Calculated properties

- aqueous cleavage of the Ge-Ge bond of GeH2-Ge on an edge of a ten-atom cage cut from germanium and capped with H, as on a (100) face (a cluster model of germanium) by water, 3 additional explicit water molecules, pure water, direct pathway without an adduct, not the lowest path found: PBE0-D3(BJ)/SMD//B3LYP-D4 (remark: this method missed its lab check; rough, as a constrained structure stands in for a saddle; ωB97M-V's barriers for Ge and SiGe are far above those from measured etch rates) Gibbs energy barrier at 25 °C (largest rise from the reactants or any minimum reached first) 170.1 kJ/mol
- decomposition of surface-bound NH3 to surface-bound NH2 and H on Mo(110) with 6.2 coadsorbed I atoms per nm², slab cell with a surface area of 1.12 nm²: r²SCAN+rVV10//rev-vdW-DF2 (remark: the same calculation in rev-vdW-DF2 missed its lab check on clean surfaces' barriers) activation barrier from the adsorbed reactant 1.05 eV, reverse activation barrier from the separately adsorbed products 1.67 eV, energy of the transition state less that on the clean surface, both relative to the gas 0.53 eV
- polar orthorhombic (Pca21) HfO2 with S on 3.12% of the anion sites, stress-free, Hf32O62S2 cell, single domain, axis 1 the long one and 3 along the polarization as counted from fluorite: LDA (remark: not checked against measurements) piezoelectric constant e33 -1.59 C/m², piezoelectric constant e31 -1.10 C/m², piezoelectric constant e32 -1.35 C/m², piezoelectric constant e15 -0.14 C/m², piezoelectric constant e24 0.70 C/m²
- amorphous InZnO_x (In/Zn = 1/3), O atom (bonded to 2 In and 2 Zn; 3.14 Å from the defect) at an O vacancy (charge 0; the missing O was bonded to 2 In and 2 Zn; nearest metals Zn at 1.8 Å, In at 2.2 Å, In at 2.2 Å, Zn at 2.4 Å and Zn at 3.1 Å): r²SCAN (remark: such values missed their lab check; a learned potential made the glass; it may ionize in a larger cell) quadrupole coupling C_Q of ¹⁷O 3.73 MHz, field-gradient asymmetry η 0.83
- a-InGaZnO (In:Ga:Zn = 1:3:6), O atom (bonded to 1 Ga and 3 Zn; 2.68 Å from the defect) at interstitial H (charge +1; as a hydroxyl; nearest metals Zn at 2.3 Å, Zn at 2.4 Å, Zn at 2.5 Å, Ga at 2.8 Å and Zn at 2.8 Å): HSE06 on r²SCAN geometries (remark: such values missed their lab check; a learned potential made the glass) quadrupole coupling C_Q of ¹⁷O 2.21 MHz
- amorphous InGaZnO4 (a-InGaZnO4), O atom (bonded to 1 In, 1 Ga and 2 Zn; 2.47 Å from the defect) at an O vacancy holding one H (charge -1; as H on metal; the missing O was bonded to 1 Ga and 3 Zn; nearest metals Zn at 1.6 Å, Zn at 1.8 Å, Ga at 1.9 Å, Zn at 2.0 Å and In at 3.4 Å): LAK on r²SCAN geometries (remark: such values missed their lab check; a learned potential made the glass; metals trap two of the electrons, and in HSE06 such forms are almost never as stable as charge +1) quadrupole coupling C_Q of ¹⁷O -2.19 MHz
- hydroxylated alpha-Al2O3 (0001) carrying 15.3 × 10¹⁴ bridging OH/cm², band of the Mo-F stretch of F bonded to Mo (one mode per cell) at the reacting site after the step O-H* + (O)2MoF4* → (O)3MoF3* + HF (earlier: MoF6 binds at O-H and loses F as HF, then the grafted group loses F as HF to another O-H), 1.4 nm² per periodic cell: rev-vdW-DF2 (remark: not checked against measurements; the product may have lower forms; less sure, as it couples to atoms that were held) infrared intensity (per cell, field normal to the surface) 90 km/mol
- Cu (Fm-3m), Ir-C pair (Ir on Cu's site and interstitial C), 108-site supercell, 1.89 Å apart, sharing 4 host neighbours, C beside 5 Cu: RPBE on rescaled r²SCAN geometries (remark: not checked against measurements) binding energy (positive if they attract) 0.562 eV
- TiN(100) at zero adsorbate coverage, etch step *NH2 + *NH → *N + NH3(g) (NH3 forming from NH2 and a neighbouring NH; once the site has reacted with 3 HF), 1.16 nm² slab cell: rev-vdW-DF2//r²SCAN+rVV10 (remark: not checked against measurements; a higher saddle may lie on the way; the initial surface may have a lower form; the reference surface relaxed to a lower form; the saddle covers only a later part of the step) activation barrier 0.79 eV
- InGaZnO4 (R3m) with Ta on 6.25% of the Zn sites (7.7×10²⁰ cm⁻³), crystal with Ga and Zn in separate layers, periodic array of neutral dopants, at the undoped r2SCAN lattice, site symmetry m, no spin-orbit coupling: r²SCAN (remark: not checked against measurements) number of free electrons per dopant 3
- GaAs (gallium arsenide), As vacancy complexed with Mg substituting for Ga, charge 0, atom: As with 3 Ga at 2.42 to 2.44 Å and 1 Mg at 2.60 Å, 2.6 Å from the defect: r²SCAN ΔSCF (remark: such values missed their lab check; one k-point can split like atoms by about 0.3 eV) core-level As 3d binding-energy shift (relative to the perfect crystal) -0.45 eV, initial-state part of the As 3d shift (relative to the perfect crystal) -0.48 eV, final-state (screening) part of the As 3d shift (relative to the perfect crystal) 0.03 eV
- the aqueous cleavage of the Si-Si bond of SiH3-SiH3 (a cluster model of silicon) by water, 6 further explicit waters, in pure water, associative path: DLPNO-CCSD(T)/CBS//B3LYP-D4 plus ωB97M-V/SMD solvation (remark: this method missed its lab check) Gibbs energy of the product complex relative to the separated reactants (25 °C) -48.5 kJ/mol